crystal, symmetry, case, functional, remark, result
LaSn, Cmcm, +4.5% shear strain between [100] and [010], DFT (PBEsol), -, mean density of states in a window of roughly ±0.2 eV centred on E_F 0.846 states/eV per atom; Fermi velocity averaged over the Fermi surface 3.198 10⁵ m/s; energy relative to the unstrained structure 5.103 meV/atom; τ_shear 1.170 GPa
monoclinic CoNiGeSi, Pm, +1% (001) biaxial strain, DFT-LDA, -, mean density of states in a window of roughly ±0.2 eV centred on E_F 0.353 states/eV per atom
2H-niobium disulfide, -, -, rev-vdW-DF2, -, mean density of states in a window of roughly ±0.2 eV centred on E_F 0.902 states/eV per atom
tetragonal ordered Nb₀.₇₅Ta₀.₂₅Ru, P4/mmm, -, WC, -, mean density of states in a window of roughly ±0.2 eV centred on E_F 0.897 states/eV per atom
MnRu, Pm-3m, on the lattice of MnFe, DFT-LDA, -, mean density of states in a window of roughly ±0.2 eV centred on E_F 1.277 states/eV per atom; Fermi velocity averaged over the Fermi surface 3.621 10⁵ m/s; near-E_F spin polarization 28.06 %; highest spin magnetic moment among all atomic sites 2.149 Bohr magnetons
tetragonal YC2, I4/mmm, "+2% uniaxial strain along [110], other dimensions held", r2SCAN meta-GGA, -, mean density of states in a window of roughly ±0.2 eV centred on E_F 0.245 states/eV per atom; Fermi velocity averaged over the Fermi surface 9.524 10⁵ m/s; energy relative to the unstrained structure 3.527 meV/atom; uniaxial tensile stress (negative in compression) 3.950 GPa
tetragonal Mg₆SnAl, P4/mmm, using the Mg₆GaAl cell parameters, HSEsol, -, mean density of states in a window of roughly ±0.2 eV centred on E_F 0.338 states/eV per atom
TiRh4Al5, P4/mmm, -2.25% biaxial strain in the (001) plane, WC, -, mean density of states in a window of roughly ±0.2 eV centred on E_F 0.315 states/eV per atom
tetragonal Ag₃BiSe₄, I4̄2m, -2.4% (001) biaxial strain, DFT (PBEsol), -, mean density of states in a window of roughly ±0.2 eV centred on E_F 0.580 states/eV per atom; energy relative to the unstrained structure 2.900 meV/atom; half-trace of the in-plane stress tensor (compression negative) -0.673 GPa
Ga5N4P, I-4m2, -0.5% biaxial strain in the (001) plane, r2SCAN meta-GGA, -, mean density of states in a window of roughly ±0.2 eV centred on E_F 0.036 states/eV per atom; energy relative to the unstrained structure 0.498 meV/atom; half-trace of the in-plane stress tensor (compression negative) -1.156 GPa
trigonal Ta₃TiC₂Ge₂, P3m1, -, HSE06 hybrid DFT, -, mean density of states in a window of roughly ±0.2 eV centred on E_F 0.378 states/eV per atom; G_H 92.12 GPa; polycrystalline Young's modulus (Hill) 241.1 GPa; elastic stiffness coefficient c11 280.4 GPa; elastic stiffness coefficient c12 173.2 GPa; elastic stiffness coefficient c13 162.6 GPa
orthorhombic Fe₃Pt₄In, Pmmm, using the Fe₃Pt₄Al cell parameters, DFT-LDA, -, mean density of states in a window of roughly ±0.2 eV centred on E_F 0.707 states/eV per atom; near-E_F spin polarization -39.84 %; highest spin magnetic moment among all atomic sites 2.778 Bohr magnetons; MCA energy (positive for easy-axis anisotropy) -0.537 meV/atom; K_MCA (> 0 for an easy axis) -6.498 MJ/m³; orbital magnetic moment of the most magnetic element 0.062 Bohr magnetons
tetragonal ordered ScAs₀.₅Sb₀.₅, P4/mmm, -, HSE03, -, mean density of states in a window of roughly ±0.2 eV centred on E_F 0.090 states/eV per atom
CrCo2Ge, Fm-3m, -, r²SCAN-L, -, mean density of states in a window of roughly ±0.2 eV centred on E_F 0.510 states/eV per atom; Fermi velocity averaged over the Fermi surface 2.558 10⁵ m/s; near-E_F spin polarization 98.54 %; highest spin magnetic moment among all atomic sites 2.224 Bohr magnetons
orthorhombic HfNb₂P, Cmcm, at 10 GPa, BEEF-vdW, -, mean density of states in a window of roughly ±0.2 eV centred on E_F 0.464 states/eV per atom
Heusler UNi₂In, -, +3.6% (001) biaxial strain, HSE06 hybrid DFT, "doubtful: the cells may be in different spin or electronic states, so their differences needn't come from the stated change", mean density of states in a window of roughly ±0.2 eV centred on E_F 0.860 states/eV per atom; Fermi velocity averaged over the Fermi surface 2.864 10⁵ m/s; energy relative to the unstrained structure -6.734 meV/atom; half-trace of the in-plane stress tensor (compression negative) 4.241 GPa
Ag2Te2Se, C2/m, -4.5% biaxial strain in the (001) plane, DFT (PBEsol), -, mean density of states in a window of roughly ±0.2 eV centred on E_F 0.465 states/eV per atom; half-trace of the in-plane stress tensor (compression negative) -2.225 GPa
CaNi3Si2, P6/mmm, -2% biaxial strain in the (10-10) plane, r2SCAN meta-GGA, -, mean density of states in a window of roughly ±0.2 eV centred on E_F 0.573 states/eV per atom; energy relative to the unstrained structure 10.51 meV/atom; half-trace of the in-plane stress tensor (compression negative) -6.202 GPa
tetragonal CoNi₃Ge₂, P4mm, +2.4% (001) biaxial strain, r²SCAN-L, -, mean density of states in a window of roughly ±0.2 eV centred on E_F 0.765 states/eV per atom; energy relative to the unstrained structure 9.740 meV/atom; half-trace of the in-plane stress tensor (compression negative) 5.335 GPa
orthorhombic Sn₂Pb₃Si₃, Amm2, -, revTPSS, -, mean density of states in a window of roughly ±0.2 eV centred on E_F 0.155 states/eV per atom
trigonal HfNbSi₂C₄, P3m1, -, DFT (PBEsol), -, mean density of states in a window of roughly ±0.2 eV centred on E_F 0.377 states/eV per atom
monoclinic Ca₂W₂N₅, C2/m, -, TM, -, mean density of states in a window of roughly ±0.2 eV centred on E_F 0.192 states/eV per atom
orthorhombic Ru₃Ni, Pmm2, +1.5% (001) biaxial strain, r2SCAN meta-GGA, -, mean density of states in a window of roughly ±0.2 eV centred on E_F 0.986 states/eV per atom; Fermi velocity averaged over the Fermi surface 3.687 10⁵ m/s; energy relative to the unstrained structure 9.660 meV/atom; half-trace of the in-plane stress tensor (compression negative) 8.218 GPa
rhombohedral Nb₃Mo₃PbGe, R3, -, vdW-DF3-opt1, -, mean density of states in a window of roughly ±0.2 eV centred on E_F 0.453 states/eV per atom
Pt8Al, I4/mmm, -3% uniaxial strain along [001], OFR2, -, mean density of states in a window of roughly ±0.2 eV centred on E_F 0.899 states/eV per atom; energy relative to the unstrained structure 5.612 meV/atom; uniaxial tensile stress (negative in compression) -3.812 GPa
orthorhombic CdGa₃, Cmmm, -2% axial strain in the [010] direction, DFT (PBEsol), doubtful: it relaxed to a cell whose proportions differ from the given one's by over 8%, mean density of states in a window of roughly ±0.2 eV centred on E_F 0.352 states/eV per atom; Fermi velocity averaged over the Fermi surface 11.92 10⁵ m/s; energy relative to the unstrained structure 0.390 meV/atom; uniaxial tensile stress (negative in compression) -0.295 GPa
tetragonal V₂NbGa₂, P4/mbm, -, rev-vdW-DF2, -, mean density of states in a window of roughly ±0.2 eV centred on E_F 0.536 states/eV per atom
monoclinic NbWMoS₆, Cm, using the NbWMoSe₆ cell parameters, r²SCAN+rVV10, -, mean density of states in a window of roughly ±0.2 eV centred on E_F 0.243 states/eV per atom
tetragonal CoPtSi, P4/nmm, -, r2SCAN meta-GGA, -, mean density of states in a window of roughly ±0.2 eV centred on E_F 0.694 states/eV per atom
monoclinic Ag₃Al₅, Cm, +2% (001) biaxial strain, optPBE-vdW, -, mean density of states in a window of roughly ±0.2 eV centred on E_F 0.297 states/eV per atom
CsCl-type neptunium monotelluride, -, -, HSE06 hybrid DFT, -, mean density of states in a window of roughly ±0.2 eV centred on E_F 1.418 states/eV per atom; near-E_F spin polarization 95.15 %; highest spin magnetic moment among all atomic sites 4.246 Bohr magnetons
orthorhombic V₆WFe, Amm2, +0.5% (001) biaxial strain, AM05, -, mean density of states in a window of roughly ±0.2 eV centred on E_F 1.069 states/eV per atom